Computed values

When ordered SnAs0.5P0.5 [Amm2] is calculated with r2SCAN, the formation energy is -0.03 eV/atom.